Calculated properties

Task: estimate the DFT (PBE) result for rhombohedral cobalt cadmium oxide (CoCdO3) (R-3, #148).
Answer: density of states N(E) averaged over approximately E_F ± 0.2 eV 0.473 states/eV per atom, highest spin magnetic moment among all atomic sites 0.701 Bohr magnetons and energy difference ΔE with respect to the C2/c phase -30.96 meV per atom

Q: What does DFT (PBE) give for HfTiGeSi3 (C2)?
A: The density of states N(E) averaged over approximately E_F ± 0.2 eV is 0.343 states/eV per atom.

Q: What does DFT (PBEsol) give for monoclinic niobium zirconium palladium silicide (Nb2ZrPdSi4) (Pm, #6) (lattice fixed to that of Nb2TiPdSi4)?
A: The density of states N(E) averaged over approximately E_F ± 0.2 eV is 0.370 states/eV per atom.

Q: What does DFT (PBE) give for monoclinic cobalt ruthenium silicide (CoRu3Si4) (Pm, #6) (at 2 gigapascals)?
A: The density of states N(E) averaged over approximately E_F ± 0.2 eV is 0.613 states/eV per atom, the spin polarization near E_F is -2.25 % and the highest spin magnetic moment among all atomic sites is 0.475 Bohr magnetons.

Task: estimate the DFT (PBEsol) result for tetragonal indium tin telluride (InSnTe2) (P4/mmm, #123).
Answer: density of states N(E) averaged over approximately E_F ± 0.2 eV 0.426 states/eV per atom and mean Fermi velocity ⟨v_F⟩ 6.005 10⁵ m/s

Q: What does DFT (PBEsol) give for RbTl2Bi (Fm-3m)?
A: The density of states N(E) averaged over approximately E_F ± 0.2 eV is 0.206 states/eV per atom and the mean Fermi velocity ⟨v_F⟩ is 6.575 10⁵ m/s.

Task: estimate the DFT (PBEsol) result for hexagonal Nb3Co3Ge2Si (P-62m, #189).
Answer: density of states N(E) averaged over approximately E_F ± 0.2 eV 0.771 states/eV per atom, spin polarization near E_F 0.25 % and highest spin magnetic moment among all atomic sites 0.413 Bohr magnetons

Q: What does r2SCAN meta-GGA give for tetragonal AgCoAl intermetallic (I4mm, #107)?
A: The density of states N(E) averaged over approximately E_F ± 0.2 eV is 0.435 states/eV per atom.

Task: estimate the rSCAN result for WMo3C4 (Pmm2) (+2.4% biaxial strain in the (001) plane, other dimensions held).
Answer: density of states N(E) averaged over approximately E_F ± 0.2 eV 0.193 states/eV per atom

Task: estimate the r2SCAN meta-GGA result for C15 ScAl2 (Fd-3m) (+4.5% biaxial strain in the (001) plane).
Answer: density of states N(E) averaged over approximately E_F ± 0.2 eV 0.582 states/eV per atom, total energy per atom referenced to zero strain 47.10 meV per atom and mean in-plane normal stress in the tension-positive convention 8.438 GPa

Q: What does DFT (PBEsol) give for ZrNbO4 (R-3m)?
A: The density of states N(E) averaged over approximately E_F ± 0.2 eV is 0.909 states/eV per atom.

Q: What does DFT (PBEsol) give for hexagonal zirconium tantalum niobium nitride (ZrTaNb2N4) (P-6m2, #187) (uniaxially strained by +3% along [0001], zero transverse strain)?
A: The density of states N(E) averaged over approximately E_F ± 0.2 eV is 0.222 states/eV per atom, the total energy per atom referenced to zero strain is 18.30 meV per atom and the uniaxial stress σ (positive in tension) is 18.18 GPa.